Ga2Ba3N4 (Pnna); Boltzmann equation in r2SCAN; wave-like tunneling fraction of the lattice thermal conductivity at 300 K from the Boltzmann transport equation with r2SCAN: 19.39 %; κ_L anisotropy (max/min) at 300 K from the r²SCAN phonon BTE: 2.21; κ_lat along the lowest-conductivity axis (T = 300 K, r²SCAN): 1.40 W/m·K; r2SCAN Boltzmann-equation mean phonon linewidth relative to frequency at 300 K: 2.47 %; average κ_L at 300 K (BTE, r2SCAN): 2.05 W/m·K